At the ωB97M-V//ωB97X-D3(BJ) level, gaseous Zn(OtBu) (name: (tert-butoxo)zinc) shows a Zn 4s component of the MO hosting the attached electron after geometry relaxation of the anion of 66 %, an O 2p component of the MO hosting the attached electron after geometry relaxation of the anion of 18 %, an added-electron orbital character not attributable to occupied free-atom shells (geometry-optimized anion) of 10 % and a r_rms (added-electron orbital, anion at its optimized geometry) of 2.1 Å.
At the r2SCAN meta-GGA level, wurtzite GaN with La on 8.33% of the cation sites (stress-free, one quasi-random Ga44La4N48 cell) (remark: not checked against measurements) shows a piezoelectrically stiffened longitudinal sound velocity along the c axis of 7.42 km/s.
According to harmonic transition-state theory on optB88-vdW//rev-vdW-DF2, the reaction SiHF2* → SiF2* + H* on Si-terminated tetragonal WSi2(112) (remark: the same calculation in rev-vdW-DF2 missed its lab check on barriers) has a log10 kf(200 °C) in s⁻¹ of 5.4, a log10 kf(300 °C) in s⁻¹ of 6.5, a log10 kf(400 °C) in s⁻¹ of 7.3 and a log10 of the reverse rate constant in s⁻¹ at 300 °C, per site at unit coverages of 5.3.
According to RPBE//rev-vdW-DF2, the surface reaction CH3O* → CH3* + O* on the Al-terminated γ-TiAl(110) surface (remark: may include the slab's own magnetism; the program warned about an electronic state) has a forward activation barrier from the adsorbed reactant of 1.28 eV.
At the LAK on r²SCAN geometries level, an In atom (bonded to 5 O at 2.07 to 2.31 Å) in amorphous In-Ga-Zn-O (In:Ga:Zn = 2:2:1) (quenched structure 1, no defects) (remark: such values missed their lab check, which had only other elements; a learned potential made the glass) shows a ¹¹⁵In C_Q of -224 MHz.
According to DFT (PBEsol), the band of the twist of CH2 bonded to C and Si (mixed with the rock of CH3 bonded to C; the lower in wavenumber of 2 such; one mode per cell) at the reacting site after the step O-H* + Si(nPr)Cl3 → O-Si(nPr)Cl2* + HCl on amorphous SiO2 with 4.1 OH/nm² (supercell cross-section 1.5 nm²) (remark: not checked against measurements; one small patch, and a learned potential made the glass; the product may have lower forms; rough, from few k-points) has an in-plane IR intensity per cell (x + y) of 6.5 km/mol.
At the r²SCAN+rVV10 level, a free-standing (001) film of 6 cation layers cut from brookite (Pbca) TiO2 (indexed on a 9.2 × 5.4 × 5.1 Å cell, with 1 H2O taken up on each face per 50 Å² cell) (remark: not checked against measurements) shows a mean surface M–(μ_2-OH) distance of 2.06 Å and an average Bader charge on surface OH groups coordinated to 2 metal atoms of -0.62 e.
According to LAK + Landauer transport, the Σ59 (553)[1-10] symmetric tilt grain boundary in bcc Mo (remark: the same calculation in r2SCAN missed its lab check) has a Sharvin-corrected specific resistance of 1.01 fΩ m², a mean electron reflectivity of 53.8 % and a Landauer conductance divided by cross-sectional area of 0.5339 ×10¹⁵ S/m².
According to RPBE, a Ge dangling bond bonded to two Si atoms and one Ge atom near the interface between SiO2 and fully relaxed Si0.75Ge0.25(001) (0.9 Å into the Si0.75Ge0.25 from interface 1, total charge 0, reaction: Ge• + H2 → Ge-H + H) (remark: one path at one site in one model; the released atom ends up bonded, not free; an end point may not be fully relaxed; the same calculation in HSE06 missed its lab check) has a forward activation energy of 1.26 eV, a reverse barrier of 0.42 eV and a reaction energy, ΔE of 0.84 eV.
According to RPBE//r²SCAN+rVV10, the reaction Hf* + 4 F* + SiCl4(g) → HfF3Cl(g) + SiFCl3(g) at the added Hf atom (originally bonded to 6 F) on HfF4(100) with one added HfF4 unit (1.52 nm^2 surface supercell) (remark: r2SCAN+rVV10 missed its lab check on which materials etch) has an overall reaction energy, normalised to the number of atoms removed of -0.37 eV.
At the transition-state theory on rev-vdW-DF2//r²SCAN+rVV10 level, the reaction O-H* + MoF6 → O-MoF5* + HF on Cu2O(100) slab with 5.6 bridge-bonded OH per nm² (native Cu oxide model) (in-plane cell area 1.43 nm², pressure of the gas 10 Pa) (remark: not checked against measurements; a structure isn't fully relaxed) shows a −kB d ln k_des/d(1/T) of the gaseous product at 250 °C of 0.44 eV and a log10 k_des (k_des in s⁻¹) for the gaseous product at 250 °C of 10.7.
According to rev-vdW-DF2, a single O adatom on clean tetragonal W2N(001) (β-Mo2N structure) (remark: the surface is metastable, as it has a lower form) has a shortest adatom–W bond length at the saddle point of the hop with the lowest activation energy of 1.98 Å, a hTS of the easiest hop (zero at the clean surface's outermost atom) of 0.94 Å, a q_Bader(TS), lowest-barrier hop of -1.07 e and a Hirshfeld spin moment (absolute value) of the diffusing adatom at the top of the lowest hopping barrier of 0.00 Bohr magnetons.
At the HSE06-D3(BJ)//r²SCAN+rVV10 level, the reaction hexyne → C6H10* (in which its C bonds to the surface's O; hexyne = 3-hexyne) on hydroxylated monoclinic ZrO2(-111) with 4.5 bridging OH nm⁻² (simulation cell cross-section 1.33 nm²) (remark: not checked against measurements) shows a reaction energy with the products still adsorbed, referenced to the separated reactants of -0.81 eV.
According to r²SCAN+rVV10, wurtzite GaN with Sc on 25% of the cation sites (stress-free, one quasi-random Ga36Sc12N48 cell, single domain) (remark: not checked against measurements) has an elastic stiffness coefficient c11 (Voigt notation) of 302 GPa, an elastic stiffness coefficient c12 (Voigt notation) of 143 GPa, an elastic stiffness coefficient c13 (Voigt notation) of 121 GPa, an elastic stiffness coefficient c33 (Voigt notation) of 269 GPa and an elastic stiffness coefficient c44 (Voigt notation) of 81 GPa.
At the HSE06 on r²SCAN+rVV10 geometries level, polar orthorhombic (Pca21) HfO2 with Si on 6.25% of the cation sites, with the dopants filling adjacent cation planes in turn, normal to the polar phase's c axis (stress-free, Hf30Si2O64 cell, uniform polarization reversal with the polar and spacer layers swapping roles) (remark: not checked against measurements; may be too low, as this method's own top may lie elsewhere; another path to the same state is lower) shows an activation barrier for ferroelectric switching of 23.2 meV per formula unit.
According to ωB97M-V//ωB97X-D3(BJ), the gas-phase ion-pair formation e⁻ + Ru(C4H6)(CO) → Ru(CO)⁻ + 1,3-C4H6⁺ + e⁻ (ligand: butadiene) (remark: not checked against measurements) has a minimum energy thermochemically required for the reaction at 0 K of 10.31 eV.
At the B2GP-PLYP-D3(BJ)//ωB97X-D3(BJ) level, the gas-phase dissociative electron attachment e⁻ + GaH2(OSiMe3) → GaH2⁻ + OSiMe3 (remark: not checked against measurements) shows a minimum energy thermochemically required for the reaction at 0 K of 3.83 eV.
According to DFT (PBEsol), polar orthorhombic (Pca21) ZrO2 with N on 3.12% of the anion sites and H on 3.12% of the anion sites (no applied stress, Zr32O60N2H2 model cell, single-domain crystal, axis convention: 1 the longest axis, 3 parallel to P on the fluorite-referenced branch) (remark: not checked against measurements) has a d33 of -1.5 pm/V, a d31 of -2.0 pm/V, a d32 of -3.1 pm/V, a d15 of -2.6 pm/V, a d24 of 9.1 pm/V and a piezoelectric strain coefficient d33,f of a laterally clamped film, along c of -3.16 pm/V.
According to PBE0-D3(BJ), the gas-phase reaction Al(C2H5)2Cp → Al(C2H5)(CH2)Cp + CH3 (remark: not checked against measurements) has an enthalpy of reaction at 298 K of 339.7 kJ mol⁻¹ and an entropy of reaction at 298 K and 1 bar of 170 J/(mol K).
At the r²SCAN-D4//ωB97X-D3(BJ) level, the gas-phase dissociation GaMe2(NHMe) → GaMe2 + NHMe (remark: not checked against measurements) shows a BDE at 0 K of 3.44 eV.
At the r²SCAN + SOC level, Y2MgCu2 (space group P4/mbm) (r2SCAN structure) shows a mean Fermi velocity vF of 3.88 ×10⁵ m/s.
According to DFT-LDA, a 6-layer stack of InSe in AbbA BccB AbbA BccB AbbA BccB stacking (sites labeled bottom to top, uppercase for anions and lowercase for cations) (remark: not checked against measurements) has a perpendicular separation of neighbouring atomic planes across the gap between layers 1 and 2 from the bottom of 2.862 Å, a perpendicular separation of neighbouring atomic planes across the gap between layers 2 and 3 from the bottom of 2.863 Å, a perpendicular separation of neighbouring atomic planes across the gap between layers 3 and 4 from the bottom of 2.868 Å, a perpendicular separation of neighbouring atomic planes across the gap between layers 4 and 5 from the bottom of 2.863 Å and a perpendicular separation of neighbouring atomic planes across the gap between layers 5 and 6 from the bottom of 2.864 Å.
According to r²SCAN on r²SCAN+rVV10 geometries, an Al atom (in C4H10Al; bonded to 2 C, and to 2 Ni of the surface) of reacted AlEt3 (split into C4H10Al (on Ni) and C2H5 (on Si)) on clean NiSi(010) slab (Miller indices referred to the Pnma cell with b shortest) (surface coverage 0.89 nm⁻²) (remark: the thin slab distorts; the surface is metastable, as it has a lower form; other products may be lower) has a Bader effective charge of aluminum in the ground state of 2.00 e, a Bader charge on Al in the core-hole state, including the charge of the hole of 1.18 e and a screening electrons gained by the adsorbate with the core hole (Bader count, which overstates charge transfer) of 1.52.
According to DD-RSH-CAM, a platinum interstitial in 2H-moly disulfide (space group No. 194) has a r_min(Pt–S), charge state q = 0 of 2.18 Å.